DFT results

According to HSE06-D3(BJ)//r2SCAN+rVV10 with a ωB97M-V cluster correction, the reaction O-H* + Ti(OMe)4 → O-Ti(OMe)3* + MeOH (first ligand exchange) on α-cristobalite SiO2(101) slab with 4.9 single Si–OH groups per square nanometer of surface (1.63 nm² surface cell) (remark: r2SCAN+rVV10 missed its lab check on barriers) has an activation energy E_a measured from the adsorbed state of 0.05 eV, a barrier height measured from the separated reactants of -1.05 eV, a reverse energy barrier from the product state before desorption of 0.61 eV and an overall energy barrier including desorption (largest rise from any state to a subsequent one) of 0.79 eV.
According to rev-vdW-DF2//r2SCAN+rVV10, the reaction CH3* + H* → CH4(g) (recombinative desorption) at an adatom and the nearest rest atom (Ge-CH3 and Ge-H) on otherwise adsorbate-free Ge(111)-2×2 with adatoms (surface cell area 1.66 nm²) (remark: r2SCAN+rVV10 missed its lab check on barriers) has an activation energy of 1.99 eV and an energy barrier of the reverse surface reaction, from adsorbed products of 2.15 eV.